First-principles data

[hybrid DFT (HSE06)] m-HfO2, Si-Nb pair (SiHf–NbHf), lowest-energy configuration for each charge state (remark: the supercell may bias an open shell's anisotropy; not checked against measurements): lowest eigenvalue of the elastic dipole tensor in charge state 0 (positive for lattice expansion) = -19.1 eV, P_2 (q = 0), elastic dipole tensor eigenvalue with P_1 ≤ P_2 ≤ P_3 (positive for expansion) = 1.0 eV, largest eigenvalue of the defect force-dipole tensor at charge 0 (positive when the defect expands the lattice) = 3.7 eV
[HSEsol] alpha-Al2O3, Mg-Hf pair (MgAl–HfAl), lowest-energy configuration for each charge state (remark: the supercell may bias an open shell's anisotropy; not checked against measurements): lowest of the three principal elastic dipole components, charge -1, Fermi level pinned to the VBM (positive = lattice dilation) = 12.6 eV, P_2 (principal elastic dipole components ordered P_1 ≤ P_2 ≤ P_3, positive = expansive), q = -1, E_F = E_VBM = 33.2 eV, largest principal value of the elastic dipole tensor in charge state -1 with the Fermi level at the VBM (positive for lattice expansion) = 33.2 eV
[hybrid DFT (HSE06)] HfZrO4 (space group Pc), La on Hf's site next to a vacancy of O, an ordered alloy, in its lowest form at each charge (remark: not checked against measurements): lowest of the three principal elastic dipole components, charge +1, Fermi level pinned to the VBM (positive = lattice dilation) = 8.4 eV, P_2 (principal elastic dipole components ordered P_1 ≤ P_2 ≤ P_3, positive = expansive), q = +1, E_F = E_VBM = 12.7 eV, largest principal value of the elastic dipole tensor in charge state +1 with the Fermi level at the VBM (positive for lattice expansion) = 14.7 eV